{"compound": "TiTaW₂(010) slab", "space_group": "#44", "system": "slab thickness = 4.5 Å", "method": "vdW-DF2", "surface energy γ [J/m²]": 2.21}
{"compound": "Ti6FeGe2", "space_group": "P-62m", "method": "DFT (r2SCAN)", "electronic DOS in a window of about ±0.4 eV centered on the Fermi energy [states/eV per atom]": 0.964}
{"compound": "CoAl₃(10-10) slab", "space_group": "#164", "system": "slab thickness = 14.6 Å", "method": "PBEsol+DMFT", "maximum long-time d-shell magnetic moment in the paramagnetic phase [Bohr magnetons]": 0.369, "largest instantaneous d-shell magnetic moment [Bohr magnetons]": 1.401, "mass enhancement m*/m": 1.460}
{"compound": "TiW₂Mn", "system": "(110) slab, ca. 9 Å thick, outermost titanium exchanged for niobium", "method": "DFT (PBEsol)", "net magnetization [Bohr magnetons per atom]": 0.17}
{"compound": "Y₂IrSi₂", "system": "(100) slab, thickness: approx. 13 Å, indexing: ordered cell, substitution: Sc for outermost Y", "method": "hybrid DFT (HSE06)", "electronic DOS in a window of about ±0.2 eV centered on the Fermi energy [states/eV per atom]": 0.457}
{"compound": "MnPd₁₀", "space_group": "#12", "method": "hybrid DFT (HSE06)", "net magnetization [Bohr magnetons per atom]": 0.73}
{"compound": "HgGaSbTe", "space_group": "R3m", "method": "hybrid DFT (HSE06)", "calculated min. direct gap [eV]": 0.152}
{"compound": "CePd₂Al₂In₆", "space_group": "#12", "method": "DFT (r2SCAN)", "net magnetization [Bohr magnetons per atom]": 0.10}